First-principles data

Ga on Al's site next to Ge on Al's site in α-Al2O3 in R-3c (charge 0, spin 1/2, about C3 symmetry, nucleus: O with 2 Al at 1.84 to 1.85 Å, 1 Ga at 2.05 Å and 1 Ge at 2.12 Å, 2.12 Å from the atom with the most spin, mean of 3 alike) was studied in r2SCAN on HSE06 geometries (remark: this charge is never the stable one; in a test radical the isotropic part was over 25% off the all-electron value), where its ¹⁷O Fermi contact term equals -60.4 MHz and its axial component of the ¹⁷O hyperfine tensor, (A∥ − A_iso)/2 equals -10.4 MHz.